Calculated properties

HfSb in P2₁3
functional: r2SCAN
net spin moment: 0.00 μB per atom